Computed values

Crystal  Space group  System  Method  Remark  Result
BaRuB  P4/nmm  -  LDA  -  volume 24.6 Å3/atom
Ca2TbRuO6  P21/c  -  r²SCAN with the gap of HSE06, with independent particles  -  optical constant k of the film at 365 nm 0.41; thin-film refractive index (n) at λ = 365 nm 2.46
(CH8N5)(C4N5)  P21  -  GGA-PBEsol  -  calculated bandgap 2.86 eV
RbHg2In4  Cmmm  -  r²SCAN+rVV10  -  enthalpy of formation -0.16 eV/atom
TaV4Tc3  Im-3m  -  r²SCAN  -  magnetic moment per atom 0.00 μB per atom
La4Mg3Sn  R-3m  -  r²SCAN  -  calculated bandgap 0.00 eV
Bi3SbSe6  P21/m  -  r²SCAN+rVV10  -  K_0 31 GPa
ScNiGe  Pnma  -  r²SCAN  -  blueshift of the highest-frequency Raman-active mode under 1% linear compression 15.6 cm-1
cadmium cyanamide  R-3m  -  strained cells' stresses (r²SCAN)  -  longitudinal modulus M passed to AMSET 130 GPa
TmZrN2  R-3m  -  linear response in r²SCAN  -  λ_ep 0.50
Mg2ZnS3  Cmc21  (310) facet  r²SCAN  -  specific surface energy 0.58 J/m^2
Mg3HfPt4  Pmma  (221) surface  r²SCAN  -  electron work function 4.25 eV
RbIrSi  P4/nmm  -  r²SCAN  -  intraband plasma frequency for a-axis polarisation 2.51 eV; b-axis plasma frequency 2.51 eV; plasma frequency ω_p along c 0.15 eV
Cs2ZrSe3  Cmcm  -  r²SCAN  -  magnetic moment per atom 0.00 μB per atom
Ta2Ru  I4/mmm  (105) facet  r²SCAN  -  specific surface energy 2.69 J/m^2
PrHfF7  P21  -  r²SCAN  4f levels left out  calculated bandgap 7.62 eV